Calculated properties

r2SCAN+rVV10 predicts that a surface Ta atom (bonded to 5 N, and to O of the adsorbate; 0.5 Å below the adsorbate-free surface's top heavy atom) beside reacted H2O (split into OH (on Ta) and H (on N)) on clean, distorted cubic TaN(100) surface (coverage 0.65 per nm²) (remark: the thin slab distorts; the surface is metastable, as it has a lower form; other products may be lower) has a shortest bond length Ta-N of 2.17 Å, a longest bond length Ta-N of 2.31 Å and a bond length Ta-O (to the adsorbate) of 1.93 Å.